Computed values

We ran SevenNet-0 (machine-learned potential) on ZnGaBi in F4̄3m and found that its lowest optical phonon at the zone centre (negative if imaginary) is 56.07 cm⁻¹. When MoAl₄ in I4/m is calculated with SevenNet-0 (machine-learned potential) (remark: doubtful: it relaxed to a cell whose proportions differ from the given one's by over 8%), the lowest optical phonon at the zone centre (negative if imaginary) is 107.0 cm⁻¹. When YInO₃ in Pnma is calculated with DFT (PBEsol), the lowest optical phonon at the zone centre (negative if imaginary) is 28.80 cm⁻¹. We ran r2SCAN meta-GGA on NiGe4 in P4/nbm (remark: doubtful) and found that its lowest optical phonon at the zone centre (negative if imaginary) is -38.29 cm⁻¹. When Co₂Ge₃O₈ in C2/m is calculated with PET-OMat-S (machine-learned potential), the lowest optical phonon at the zone centre (negative if imaginary) is 137.5 cm⁻¹. When Ti₂Ni₂CuAl₅ in P4/mbm is calculated with MACE-MPA-0 (machine-learned potential), the lowest optical phonon at the zone centre (negative if imaginary) is 69.55 cm⁻¹. We ran DFT (PBEsol) on YNi₂Zn₄ in I4/mmm and found that its lowest optical phonon at the zone centre (negative if imaginary) is 102.4 cm⁻¹. When HfNb3C2N2 in Cm is calculated with DFT (PBEsol), the lowest optical phonon at the zone centre (negative if imaginary) is 153.8 cm⁻¹. We ran DFT (PBEsol) on SrAg₂Te₂ in I4/mmm and found that its lowest optical phonon at the zone centre (negative if imaginary) is 58.97 cm⁻¹. When Rb2NiCl5 in I4mm is calculated with PET-OMat-S (machine-learned potential), the lowest optical phonon at the zone centre (negative if imaginary) is 40.54 cm⁻¹. When MgCd₄S₃Te₂ in I4̄m2 is calculated with PET-OMat-S+D3(BJ) (machine-learned potential), the lowest optical phonon at the zone centre (negative if imaginary) is 30.71 cm⁻¹. We ran DFT (PBEsol) on BaSr₂Au₆ in P6/mmm and found that its lowest optical phonon at the zone centre (negative if imaginary) is 30.36 cm⁻¹. When Ga₃Al₂P₄Sb in R3m is calculated with MACE-MPA-0 (machine-learned potential), the lowest optical phonon at the zone centre (negative if imaginary) is 42.95 cm⁻¹. We ran DFT (PBEsol) on Nb4VGa3 in I4/mcm and found that its lowest optical phonon at the zone centre (negative if imaginary) is 79.89 cm⁻¹. We ran PET-OMAD-S (machine-learned potential) on Pd₇CuAs₂ in I4/mmm and found that its lowest optical phonon at the zone centre (negative if imaginary) is 73.56 cm⁻¹. When MgBeCd₂Te₄ in Cm is calculated with PET-OMat-S (machine-learned potential), the lowest optical phonon at the zone centre (negative if imaginary) is 30.87 cm⁻¹.